## shorted parallel-plate capacitor made of (0001)-oriented WZ Al$_{0.67}$Sc$_{0.33}$N and (111)-oriented, titanium-terminated TiN electrodes, 8 cation planes thick, ordered alloy with zigzag chains of the rarer cation, rock-salt TiN strained to fit the film, abrupt single-domain model, with Sc in place of all the outermost cations at its top interface, polarized away from the top interface, at the interface that the polarization points away from
r2SCAN+rVV10 results
remark: not checked against measurements; the electrode is strained by up to 5.6%; the film reconstructed here
interfacial N–Ti contact density (N in the film, Ti in the electrode): 25.3 per nm²
d$_{min}$(N_film–Ti_electrode): 1.95 Å
average length of interfacial contacts between N atoms of the film and Ti atoms of the electrode: 2.15 Å
interfacial Sc–Ti contact density (Sc in the film, Ti in the electrode): 43.4 per nm²
d$_{min}$(Sc_film–Ti_electrode): 2.78 Å
average length of interfacial contacts between Sc atoms of the film and Ti atoms of the electrode: 3.31 Å

## shorted capacitor of wurtzite Al0.67Sc0.33N (0001) on Mo(110) and under Ti-ended TiN(111), 8 cation planes thick, ordered alloy with zigzag chains of the rarer cation, bcc Mo and rock-salt TiN strained to fit the film, abrupt single-domain model, polarized away from the top interface, at the interface that the polarization points away from
r2SCAN+rVV10 results
remark: not checked against measurements; the top electrode is strained by up to 5.6%
interfacial N–Ti contact density (N in the film, Ti in the electrode): 25.3 per nm²
d$_{min}$(N_film–Ti_electrode): 2.22 Å
average length of interfacial contacts between N atoms of the film and Ti atoms of the electrode: 2.30 Å
interfacial Al–Ti contact density (Al in the film, Ti in the electrode): 14.5 per nm²
d$_{min}$(Al_film–Ti_electrode): 2.63 Å
average length of interfacial contacts between Al atoms of the film and Ti atoms of the electrode: 2.87 Å